First-principles data

## Si(001)-(2×1):Cl at an in-plane strain of −3.0%, reaction SiCl2(g) + Cl* → SiCl3* (insertion in a surface bond) at a surface Si atom, surface cell area 2.22 nm²
transition-state theory on ωB97M-V//r2SCAN+rVV10 with a CCSD(T) cluster correction results
remark: not checked against measurements
log10 of the rate in s⁻¹ per unoccupied site for gas-phase reactant at 1 Torr crossing the barrier at 400 °C: -2.2
log10 of the rate in s⁻¹ per unoccupied site for gas-phase reactant at 1 Torr crossing the barrier at 600 °C: -1.4
log10 of the rate in s⁻¹ per unoccupied site for gas-phase reactant at 1 Torr crossing the barrier at 800 °C: -0.8
log10 of the rate in s⁻¹ per unoccupied site for gas-phase reactant at 1 Torr crossing the barrier at 1000 °C: -0.4
log10 k_ads→TS (k in s⁻¹) at 400 °C: 6.6
log10 k_ads→TS (k in s⁻¹) at 600 °C: 7.7

## a-SiO2 with 4.1 OH/nm², etch step (*O)3Si(OH) + HF(g) → (*O)2SiF(OH) + *OH (HF breaking the Si-O back bond), reactant-state bonds at one Si centre: r(Si–O) = 1.59/1.61/1.64/1.65 Å, cell area = 1.45 nm²
transition-state theory on r2SCAN+rVV10 results
remark: this method missed its lab check on barriers; a higher saddle may lie on the way; one patch of a glass that a learned potential made; one site of one small amorphous model; the surface is metastable, as it has a lower form
base-10 logarithm of the forward rate per unoccupied site in s⁻¹, from the gas at 1 Torr, 250 °C: -3.7
base-10 logarithm of the forward rate per unoccupied site in s⁻¹, from the gas at 1 Torr, 600 °C: -1.3
log10 k_ads→TS (s⁻¹) at 25 °C, adsorbed state as reactant: -9.6
log10 k_ads→TS (s⁻¹) at 250 °C, adsorbed state as reactant: 0.0
log10 k_ads→TS (s⁻¹) at 600 °C, adsorbed state as reactant: 5.1